Computed values

| Compound | System | Method | Remark | Result |
|---|---|---|---|---|
| β-Si3N4(0001) with 6.0 OH and 6.0 NH per nm² | reaction O-[C4H12NSi]* + Ru(EtCp)2 → O-Ru(EtCp)* + [C4H12NSi]EtCp (Ru(EtCp)2 = bis(ethylcyclopentadienyl)ruthenium) at a full inhibitor layer of bis(dimethylamino)dimethylsilane (bound by SiMe2(NMe2)2 + H* → SiC4H12N* + C2H7N; 2.0 per nm²), 1.50 nm² cell, gas at 10 Pa | transition-state theory on HSE06-D3(BJ)//r²SCAN+rVV10 | not checked against measurements; from a constrained structure, not a true saddle; the final products' energy is unknown; the slab has a lower form; with estimated vibrations | log₁₀ of the net reaction rate per surface site (s⁻¹) at 150 °C, side reactions ignored -99.1; log₁₀ of the net reaction rate per surface site (s⁻¹) at 250 °C, side reactions ignored -80.4; log₁₀ of the net reaction rate per surface site (s⁻¹) at 350 °C, side reactions ignored -67.7 |
| S solute at the CSL-matched Ir(111)‖Ti(0001) interface | one impurity atom per 1.02 nm², near-coincidence match of 16:13 surface cells, in-plane rotation 13.9°, misfit accommodated by straining the titanium 2.7% and 2.7% | r²SCAN | this method missed its lab check; an idealized interface, with no sites tried inside the Ti; the interface's composition is only metastable; a lower structure may exist; a lower, rearranged form isn't counted; the conductor would break within itself first | change in ideal work of separation per segregant atom, Rice-Wang thermodynamic model, segregant on the Ir fracture surface (negative if embrittling) -3.46 eV; change in work of separation per unit area (solute on the Ir fracture surface) -0.54 J/m² |
| transition state in the aqueous oxidation of the Si-B bond of Si(OH)3-BH3⁻ (a cluster model of boron-doped silicon) by H2O2 | 3 further explicit waters, etchant at 1 mol/L, one-step oxidation; at this point: Si-O forms, B-O forms, Si-B breaks, O-O breaks and H transfer | B3LYP-D4/C-PCM | - | Si-B bond distance (bond to the leaving group) 2.093 angstrom; magnitude of the imaginary frequency ν‡ 588 cm⁻¹; forming Si–O bond distance 2.095 angstrom; angle between the forming bond and the leaving-group bond 73 ° |
| perovskite compound CaZrO3 | biaxially strained (001) film, ε = 0%, Pnma structure, pseudocubic axes apc ≤ bpc | GGA-PBEsol | the same calculation in r2SCAN+rVV10 missed its lab check; r2SCAN+rVV10 missed a lab check of how strain shifts anatase's soft mode | wavenumber of the soft transverse optical phonon polarised along a 174 cm⁻¹; soft TO mode frequency for E ∥ b 87 cm⁻¹; frequency of the soft mode polarized along c 174 cm⁻¹; Δε_soft/ε_ion along a 0.18; relative contribution of the soft mode to the lattice dielectric constant along b 0.64; relative contribution of the soft mode to the lattice dielectric constant along c 0.19 |